Calculated properties

Formula & Space group & Functional & Volume [Å³/atom] \\
\hline
ZnBeB2O5 & P-1, #2 & r²SCAN+rVV10 & 9.4 \\
TlCoS2 & R-3m, #166 & r²SCAN+rVV10 & 18.4 \\
Tl2CaO2 & P-3m1, #164 & r²SCAN+rVV10 & 18.9 \\
MnPd2F6 & Pnnm, #58 & r²SCAN+U & 13.7 \\